{"compound": "Ag2 Se3 Sr2", "space_group": "C2/m", "method": "SevenNet-0 (machine-learned potential)", "Hill shear modulus [GPa]": 14.70, "Young's modulus (Voigt–Reuss–Hill average) [GPa]": 39.42, "max. Γ phonon freq. (computed cell) [1/cm]": 153.8, "Poisson's ratio (Hill)": 0.341, "polycrystalline P-wave velocity [km s⁻¹]": 3.279, "v_t (polycrystal) [km s⁻¹]": 1.612}
{"compound": "Al4 Pt1 Si1", "space_group": "R-3m", "method": "PET-OMat-S (machine-learned potential)", "Hill shear modulus [GPa]": 38.87, "Young's modulus (Voigt–Reuss–Hill average) [GPa]": 102.6, "c11 [GPa]": 151.8, "c12 [GPa]": 75.13, "c13 [GPa]": 62.73, "c33 [GPa]": 148.9}
{"compound": "ordered Mg0.5Hg0.5S", "space_group": "P-4m2", "method": "PET-OMat-S (machine-learned potential)", "Hill shear modulus [GPa]": 17.53, "Young's modulus (Voigt–Reuss–Hill average) [GPa]": 47.31, "c11 [GPa]": 82.50, "c12 [GPa]": 31.09, "c13 [GPa]": 45.54, "c33 [GPa]": 61.70}
{"compound": "Mn6Mo2W", "space_group": "Fmmm", "method": "SevenNet-l3i5 (machine-learned potential)", "Hill shear modulus [GPa]": 63.00, "Young's modulus (Voigt–Reuss–Hill average) [GPa]": 162.5, "max. Γ phonon freq. (computed cell) [1/cm]": 235.1, "Poisson's ratio (Hill)": 0.290, "polycrystalline P-wave velocity [km s⁻¹]": 4.581, "v_t (polycrystal) [km s⁻¹]": 2.492}
{"compound": "Ca1 Ga2 Mg1", "space_group": "Fm-3m", "method": "PBEsol", "Hill shear modulus [GPa]": 25.52, "Young's modulus (Voigt–Reuss–Hill average) [GPa]": 64.68, "c11 [GPa]": 72.94, "c12 [GPa]": 32.96, "c44 [GPa]": 30.06, "Poisson's ratio (Hill)": 0.267}
{"compound": "Ga4 Ge1 O4", "space_group": "I-4", "method": "SevenNet-l3i5 (machine-learned potential)", "Hill shear modulus [GPa]": 21.57, "Young's modulus (Voigt–Reuss–Hill average) [GPa]": 58.36, "c11 [GPa]": 76.49, "c12 [GPa]": 50.21, "c13 [GPa]": 63.02, "c33 [GPa]": 112.5}
{"compound": "ordered ScSi0.5Ge0.5Se3", "space_group": "R3", "method": "rVV10", "Hill shear modulus [GPa]": 18.55, "Young's modulus (Voigt–Reuss–Hill average) [GPa]": 46.82, "max. Γ phonon freq. (computed cell) [1/cm]": 427.8, "ΔE_mix vs. R-3 ScSiSe3 and R-3 ScGeSe3 [meV per atom]": 1.072, "Poisson's ratio (Hill)": 0.262}
{"compound": "F6 Ga1 Na1 Tl2", "space_group": "P-3m1", "method": "PBEsol", "Hill shear modulus [GPa]": 7.96, "Young's modulus (Voigt–Reuss–Hill average) [GPa]": 19.56, "c11 [GPa]": 24.04, "c12 [GPa]": 9.95, "c13 [GPa]": -0.73}